crystal & space group & method & result \\
\hline
monoclinic Fe3MnO16P4 & Pm & r2SCAN+U & second-order elastic constant C11 128 GPa; second-order elastic constant C12 7.9 GPa; second-order elastic constant C13 40.8 GPa; second-order elastic constant C22 157 GPa; second-order elastic constant C23 0.4 GPa; second-order elastic constant C33 155 GPa \\
orthorhombic titanium tantalum vanadium boride (Ti2TaV2B6) & Cmmm & r2SCAN & second-order elastic constant C11 625 GPa; second-order elastic constant C12 78.5 GPa; second-order elastic constant C13 138 GPa; second-order elastic constant C22 580 GPa; second-order elastic constant C23 135 GPa; second-order elastic constant C33 494 GPa \\
Ca2Pd6Si & R-3m & r2SCAN & second-order elastic constant C11 166 GPa; second-order elastic constant C12 84.3 GPa; second-order elastic constant C13 111 GPa; second-order elastic constant C33 125 GPa; second-order elastic constant C44 27.8 GPa; second-order elastic constant C14 -7.1 GPa \\
monoclinic Cu2AuZn2 intermetallic & C2/m & r2SCAN & second-order elastic constant C44 74.4 GPa; second-order elastic constant C55 40.2 GPa; second-order elastic constant C66 73.2 GPa; second-order elastic constant C15 18.7 GPa; second-order elastic constant C25 -9.5 GPa; second-order elastic constant C35 -4.4 GPa \\
γ-phosphorus(V) nitride & - & r2SCAN & second-order elastic constant C11 882 GPa; second-order elastic constant C12 12.9 GPa; second-order elastic constant C13 27.6 GPa; second-order elastic constant C22 298 GPa; second-order elastic constant C23 38.7 GPa; second-order elastic constant C33 192 GPa \\
cubic O12Sb5Sm3 & I-43m & r2SCAN & second-order elastic constant C11 136 GPa; second-order elastic constant C12 33.2 GPa; second-order elastic constant C44 40.5 GPa \\
orthorhombic Nb2Ga3 intermetallic & Fdd2 & r2SCAN & second-order elastic constant C11 271 GPa; second-order elastic constant C12 97.3 GPa; second-order elastic constant C13 110 GPa; second-order elastic constant C22 281 GPa; second-order elastic constant C23 108 GPa; second-order elastic constant C33 231 GPa \\
rhombohedral B2MnO6Si & R-3 & r2SCAN+U & second-order elastic constant C15 -7.2 GPa \\
triclinic C7H5LaO7S & P-1 & r2SCAN+rVV10 & second-order elastic constant C45 8.4 GPa; second-order elastic constant C46 -0.4 GPa; second-order elastic constant C56 6.5 GPa \\
ZrTiAuN & Cmcm & r2SCAN & second-order elastic constant C11 324 GPa; second-order elastic constant C12 96.3 GPa; second-order elastic constant C13 141 GPa; second-order elastic constant C22 258 GPa; second-order elastic constant C23 168 GPa; second-order elastic constant C33 310 GPa \\
Ni2FeAsO6 & R3 & r2SCAN+U & second-order elastic constant C15 -1.3 GPa \\
tetragonal Ba2Au4Zn3Ga intermetallic & P-4m2 & r2SCAN & second-order elastic constant C11 104 GPa; second-order elastic constant C12 32.3 GPa; second-order elastic constant C13 59.3 GPa; second-order elastic constant C33 86.9 GPa; second-order elastic constant C44 22.8 GPa; second-order elastic constant C66 3.2 GPa \\